Computed values

We ran MACE-MPA-0 (machine-learned potential) on monoclinic VOF (space group P21/c) and found that its structural energy difference relative to the R-3 form is -39.82 meV atom⁻¹. We ran r2SCAN on monoclinic Ba2LaSbO6 (space group C2/m) and found that its structural energy difference relative to the R-3 form is -0.02 meV atom⁻¹. We ran PBEsol on cubic KSbO3 (space group Fd-3m) and found that its structural energy difference relative to the R-3 form is 26.04 meV atom⁻¹.